Calculated properties

Compound  Space group  Case  Functional  Remark  Result
HfO2  Pca21  Y on Hf's site next to interstitial H, charge +1, spin 1/2, about C1 symmetry, nucleus: H with 1 O at 0.97 Å, 2 Hf at 2.42 Å and 1 Y at 2.75 Å, part of the defect, 2.98 Å from the atom with the most spin  PBEsol on HSE06 geometries  the electron may be partly the host's own  ¹H Fermi contact coupling -0.15 MHz; electron–nuclear dipolar coupling A_dip of ¹H (A∥ = A_iso + 2A_dip) 1.86 MHz; Voronoi atomic spin population ρ -0.001 electrons
amorphous In-Ga-Zn oxide (In:Ga:Zn = 5:1:3)  -  metal atom (of those within 4 Å) whose 1s level changes most at interstitial H (charge +1)  LAK ΔSCF on r2SCAN geometries  not checked against measurements; a learned potential made the glass; without the cell's charged background, about 0.2 eV higher per unit of positive charge; some sites aren't minima in HSE06; some sites include a lasting rearrangement of the glass  In 3d binding energy minus its mean value in the defect-free film (averaged over 14 In sites) 0.24 eV; ΔEB(In 3d) relative to the In average in the defect-free film (minimum of 14 In sites) -0.19 eV; highest In 3d core-level shift among 14 In sites, relative to the mean In 3d binding energy of the defect-free film 0.84 eV; In 3d ⟨ΔEb⟩ over the 9 sites with bonds to 5 O (zero at the mean In binding energy of the film without defects) 0.28 eV; In 3d ⟨ΔEb⟩ over the 5 sites with bonds to 6 O (zero at the mean In binding energy of the film without defects) 0.18 eV; Zn 2p binding energy minus its mean value in the defect-free film (averaged over 8 Zn sites) 0.15 eV
Os  P6_3/mmc  Y in solid solution  r2SCAN  this method missed its lab check on differences between solutes  activation energy for vacancy-mediated diffusion at equilibrium, referenced to the most stable site 5.39 eV
ClF3 adsorbed on an α-cristobalite SiO2(101) slab carrying 4.9 F per nm²  -  0.61 intact molecules per nm²  rev-vdW-DF2//r2SCAN+rVV10  not checked against measurements  adsorption energy E_ads (negative = exothermic) -0.27 eV
Si3N4  -  nitrogen recoil atom, β-Si3N4 structure, on a threefold axis, 3-fold coordinated by Si, 182-atom supercell at 0 K, PKA direction about 3° off a bond axis, pointing toward that neighbour, 3° from the nearest bond direction, 87° from the c axis, impact parameter 0.1 Å with the Si atom 1.7 Å ahead, single trajectory at a PKA energy of 51.4 eV  r2SCAN molecular dynamics  -  distance between the recoiling atom and its original site 2.54 fs into the recoil 0.64 Å; distance between the recoiling atom and its original site 3.43 fs into the recoil 0.79 Å; distance between the recoiling atom and its original site 5.1 fs into the recoil 0.86 Å; distance between the recoiling atom and its original site 7.76 fs into the recoil 0.63 Å; distance between the recoiling atom and its original site 11.38 fs into the recoil 0.31 Å; distance between the recoiling atom and its original site 17.53 fs into the recoil 0.71 Å
hydroxylated (-111) face of monoclinic-phase ZrO2 with bridge-bonded OH at an areal density of 4.5 nm⁻²  -  band of the O-H stretch of hydrogen-bonded OH bonded to two Zr (one mode per cell) at the reacting site before the step O-HfCl3* + H2O → O-HfCl2(OH)* + HCl (earlier: HfCl4 binds at O-H and loses Cl as HCl), cell area 1.3 nm²  r2SCAN+rVV10  such values missed their lab check in r2SCAN+rVV10; rough for a hydrogen-bonded group  Morse-corrected vibrational frequency 3422 cm⁻¹
aqueous etching reaction in which HF acts with H3PO4 to split the Si–N bond of Si(NH2)2(OH)-NH2 (a model cluster for Si3N4)  -  extra explicit H2O: 3, etchant: 1 mol/L, preassociated, mechanism: associative  ωB97M-V/C-PCM//B3LYP-D4  this method missed its lab check  G_rel (TS4, Si-O formation, 25 °C, zero at separated reactants) -31.7 kJ/mol; free-energy difference at 25 °C (fifth intermediate, an adduct, minus separated reactants) -75.2 kJ/mol; G(Int6, adduct) − G(separated reactants) at 25 °C -132.4 kJ/mol; ΔG(TS6, Si–N cleavage) vs. separated reactants at 25 °C -101.2 kJ/mol; ΔG of the product complex vs. separated reactants (25 °C) -135.4 kJ/mol
AlNi2Lu2  Immm  single-crystalline, specularity parameter p = 0, average over crystal orientations  r2SCAN with spin–orbit coupling + a Boltzmann size-effect model  not checked against measurements; its bulk resistivity comes from a calculation that missed its lab check  line resistivity at 295 K (5 nm CD, aspect ratio 1) 63.9 μΩ cm; line resistivity at 295 K (10 nm CD, aspect ratio 1) 44.9 μΩ cm; line resistivity at 295 K (20 nm CD, aspect ratio 1) 35.4 μΩ cm; line resistivity at 295 K (50 nm CD, aspect ratio 1) 30.0 μΩ cm